Calculated properties

According to DFT-r2SCAN, the Li_Zn–Si_Ga center in InGaZnO4 (IGZO) (P2/m) (Ga and Zn ordered in rows, charge 0, C1 symmetry, atom: the defect's Si, with 4 O as neighbours) has a single-atom (Einstein) wavenumber (stiffest axis, with all other atoms held) of 663 cm-1, a single-atom (Einstein) wavenumber (middle axis, with all other atoms held) of 640 cm-1 and a single-atom (Einstein) wavenumber (softest axis, with all other atoms held) of 523 cm-1. According to transition-state theory on ωB97M-V//r2SCAN+rVV10, the reaction Mo(cht)(CO)3 → Mo(cht)(CO)2* + CO (Mo(cht)(CO)3 = tricarbonyl(cycloheptatriene)molybdenum) at a full inhibitor layer of (dimethylamino)trimethylsilane (bound by SiMe3(NMe2) + H* → SiC3H9* + C2H7N; 2.8 per nm²) on amorphous SiO2 with 4.1×10¹⁴ OH/cm² (1.45 nm² cell, gas at 10 Pa) (remark: not checked against measurements; a spectator ligand has slipped on or left its metal; from a constrained structure, not a true saddle; one patch of a glass that a learned potential made; the slab has a lower form; with estimated vibrations) has a log10 of the rate constant of the reaction from the adsorbed state in s⁻¹ (250 °C) of -13.8.